DFT results

interstitial-type O defect near the boundary of non-crystalline HfO2 on non-crystalline In2O3, z = 6.8 Å into a-In2O3 (z = 0 at interface 1), bonding neighbors: q = +2, 1 In + 2 O, and q = -2, 4 In by DFT-HSE06 (remark: one site in one model; a metastable level; the glass itself may hold the carrier; the defect moves or rebonds away from this site; its depth differs with its charge; this method missed its lab check) → E(+2/+1) − E_V, with E_V of amorphous In2O3 1.86 eV, E_C − E_t (+2/+1, a-In2O3) 0.18 eV, E(+2/+1) − E_V, with E_V of amorphous HfO2 2.09 eV, E_C − E_t (+2/+1, a-HfO2) 3.46 eV